Simulation summary

PBEsol+D3(BJ) predicts that C$_{5}$H$_{9}$NSe$_{3}$S [P1, No. 1] has an E$_{form}$ of -0.02 eV per atom.
DFT (PBEsol) predicts that Cr$_{8}$Al [I4/mmm, No. 139] has an E$_{form}$ of -0.01 eV per atom.
PET-OMat-S (machine-learned potential) gives Ti$_{2}$Co$_{7}$ [Fmmm, No. 69] an E$_{form}$ of -0.20 eV per atom.
r2SCAN+SOC gives Sc$_{3}$Pd$_{2}$Zn$_{3}$Ga [P-6, No. 174] an E$_{form}$ of -0.67 eV per atom.
DFT (PBEsol) predicts that Cu3VS3Te [R3m] has an E$_{form}$ of -0.53 eV per atom.
DFT-LDA gives TaVSSe$_{3}$ [P3m1, No. 156] (remark: doubtful: it includes the strain energy of another functional's geometry) an E$_{form}$ of -0.85 eV per atom.
HSE06 hybrid DFT gives BaMgAg2Al [I-4m2] (remark: doubtful: it includes the strain energy of another functional's geometry) an E$_{form}$ of -0.20 eV per atom.
rVV10 predicts that Rb$_{2}$NbBr$_{2}$I$_{4}$ [I4/mmm, No. 139] (remark: doubtful: it includes the strain energy of another functional's geometry) has an E$_{form}$ of -1.37 eV per atom.
r2SCAN meta-GGA predicts that Hf$_{3}$Pd$_{2}$Ni$_{2}$P$_{4}$ [Pm, No. 6] has an E$_{form}$ of -1.03 eV per atom.
DFT (PBEsol) predicts that SrCa2Cu9 [R-3m] has an E$_{form}$ of -0.07 eV per atom.
RPA@r2SCAN gives Ti$_{2}$PSn [P6$_{3}$/mmc, No. 194] an E$_{form}$ of -0.81 eV per atom.
rev-vdW-DF2 gives Hf4NbWN6 [Amm2] (remark: doubtful: it includes the strain energy of another functional's geometry) an E$_{form}$ of -1.64 eV per atom.